{"compound": "gas-phase dissociation WCl5(NHMe2) → WCl5 + HNMe2", "method": "PBE0-D3(BJ)//ωB97X-D3(BJ)", "remark": "not checked against measurements", "ΔE_diss(0 K) [eV]": 1.32}
{"compound": "interstitial H in amorphous In-Ga-Zn oxide (In:Ga:Zn = 1:1:2)", "system": "mean over O sites bonded to 1 Ga + 2 Zn", "method": "DFT-r2SCAN", "remark": "a learned potential made the glass; not checked against measurements", "energy referenced to the average over O sites, charge +1 [eV]": -0.13}
{"compound": "4H-SiC", "system": "fluorine–carbon complex (F_C–C_Si), lowest formation energy configuration for each q", "method": "DFT-r2SCAN", "remark": "not checked against measurements", "(+1/0) thermodynamic transition level above the valence band edge [eV]": 1.66, "pressure coefficient of ε(+1/0) − EV [meV/GPa]": 2, "d(EC − ET)/dp, +1/0 level [meV/GPa]": 0}
{"compound": "NiAl", "space_group": "Pm-3m", "system": "[1-11] step on the (110) surface, unreconstructed, monatomic height", "method": "RPBE on rescaled PBEsol geometries", "remark": "not checked against measurements; fitted to a few narrow terraces", "step-step interaction coefficient A (energy per unit length A/w², terrace width w) [meV Å]": 330}
{"compound": "Au_4 cluster on the bare TiN(111) surface with Ti as the outermost layer", "system": "unreacted with the surface", "method": "r2SCAN+rVV10", "remark": "this method missed its lab check; the program warned about an electronic state; the slab's magnetism may be an artefact", "energy of the heaped or upright form less the flat-lying form [eV]": 1.55}
{"compound": "gaseous GeCl3(OSiH3)⁻", "system": "doublet, anion of: trichloro(siloxy)germane", "method": "ωB97X-D3(BJ)", "max. Hirshfeld spin on any one Cl atom": 0.22, "Hirshfeld spin population on the siloxo ligand": 0.03}
{"compound": "NH2/NH-terminated β-Si3N4(0001) with 6.0 NH2 nm⁻² and 6.0 NH nm⁻²", "system": "C atom (in C2H7GaN; bonded to 2 H, C and Ga) of the adsorbed product of the step N-GaEt2* + NH3 → N-GaEt(NH2)* + C2H6 (earlier: GaEt3 binds at N-H and loses Et as C2H6), coverage 0.67 × 10¹⁴ cm⁻²", "method": "HSE06 ΔSCF on r2SCAN+rVV10 geometries", "remark": "not checked against measurements; the product may have lower forms", "core-level C 1s binding-energy shift (relative to C bonded to 2 H, C and Ga in gaseous GaEt3) [eV]": -1.55}
{"compound": "gaseous In(OiPr)2", "system": "name: diisopropoxoindium", "method": "r2SCAN-D4//ωB97X-D3(BJ)", "remark": "not checked against measurements", "IE_v [eV]": 7.51, "electron affinity at the fixed neutral geometry [eV]": 1.69, "adiabatic electron affinity [eV]": 2.44, "vertical detachment energy (VDE) of the anion [eV]": 2.80}
{"compound": "adsorbed HfCl4 on the hydroxylated (-111) surface of monoclinic HfO2, with 2.3 terminal and 2.3 bridging OH groups per nm²", "system": "0.76 intact molecules per nm²", "method": "r2SCAN+rVV10", "remark": "not checked against measurements; partly dissociated, with a bond stretched by over 18%; at best metastable, as a reacted form is lower in r2SCAN+rVV10; a bond of the surface opens", "adsorption energy (negative if bound) [eV]": -3.18}
{"compound": "the Ru vacancy on Ru/Si-terminated CsCl-type RuSi(110)", "system": "ideal cut", "method": "PBEsol + transition-state theory with r2SCAN vibrations", "remark": "the same calculation in r2SCAN missed its lab check on pure metals' adatoms", "log10 of the defect diffusion coefficient along [001] in cm²/s at 300 °C": -20.9, "log10 of the mass-transfer surface diffusivity δs·Ds in cm^3/s along [001] at 100 °C, stoichiometric composition": -44.2, "log10 of the mass-transfer surface diffusivity δs·Ds in cm^3/s along [001] at 300 °C, stoichiometric composition": -32.6, "log10 of the mass-transfer surface diffusivity δs·Ds in cm^3/s along [001] at 400 °C, stoichiometric composition": -29.3}
{"compound": "gas-phase reaction SiMe(NMe2)3 + HF → SiMeF(NMe2)2 + HNMe2", "method": "transition-state theory on ωB97M(2)//PBE0-D3(BJ)", "remark": "not checked against measurements; the barrier from the reactants' complex may be much higher", "log10(k′/s⁻¹), with k′ the pseudo-first-order rate constant at 100 Pa co-reactant and 200 °C": -0.5, "log10(k′/s⁻¹), with k′ the pseudo-first-order rate constant at 100 Pa co-reactant and 300 °C": -0.1, "log10(k′/s⁻¹), with k′ the pseudo-first-order rate constant at 100 Pa co-reactant and 400 °C": 0.3}
{"compound": "amorphous WO3 with an OH density of 4.1 nm⁻², as a model of native W oxide", "system": "reaction C2H5O* + H* → EtOH at a full inhibitor layer of ethanol (bound by EtOH + OH* → C2H5O* + H2O; 3.4 per nm²), in-plane cell area 1.46 nm²", "method": "transition-state theory on ωB97M-V//r2SCAN+rVV10", "remark": "r2SCAN+rVV10 missed its lab check on layers' densities and losses; may be too low, as electrons probably enter the slab's coarsely sampled conduction band; one patch of a glass that a learned potential made", "Arrhenius parameter Ea for the forward rate constant at 250 °C [eV]": 0.27, "log10 of the forward rate constant in s⁻¹ at 250 °C": 10.3, "log kb (base 10, backward reaction, s⁻¹) at 250 °C": 12.9, "Arrhenius activation energy for desorption of the gaseous product at 250 °C [eV]": 1.84, "base-10 logarithm of the product desorption rate constant in s⁻¹ at 250 °C": 0.8}
{"compound": "electron-induced dipolar dissociation of gaseous InCl2Br into Cl⁻ and InClBr⁺", "method": "PBE0-D3(BJ)//ωB97X-D3(BJ)", "remark": "not checked against measurements", "Eth (thermochemical, 0 K) [eV]": 8.04}
{"compound": "second transition state in the aqueous cleavage of the Si-H bond of SiH(SiH3)2-H (a cluster model of silicon) by H2F3⁻", "system": "3 further explicit waters, etchant at 1 mol/L, associative path; at this point: Si-H breaks and 2 H transfers", "method": "B3LYP-D4/C-PCM", "distance between the central Si and the leaving H [Å]": 1.846, "imaginary frequency magnitude [1/cm]": 702}
{"compound": "amorphous silicon nitride with 20 at.% incorporated H (SiN:H, simulated as Si44N62H26)", "system": "one Ar atom, at rest in the deepest energy well of a single cell, centered 2.19 Å from the closest atom of the undisturbed matrix, with a closest contact of 2.46 Å between Ar and H", "method": "r2SCAN+rVV10", "remark": "the glass is a bond-switching model", "highest harmonic eigenfrequency of the guest with the glass immobilised [1/cm]": 170, "2nd highest harmonic frequency of the guest (host atoms fixed) [1/cm]": 130, "guest harm. vib. freq. (3rd highest, glass fixed) [1/cm]": 70}
{"compound": "MoN", "space_group": "Pnma", "system": "Ni migration by the vacancy mechanism, on Mo's site, paired with a vacancy of Mo, axes b < c < a", "method": "HSE06 on r2SCAN geometries", "remark": "not checked against measurements; the perfect host can distort, which makes this less sure; a hybrid on so coarse a k-mesh is unreliable in a metal; activation energies built on it missed their lab check", "energy barrier for migration parallel to [010] [eV]": 1.94}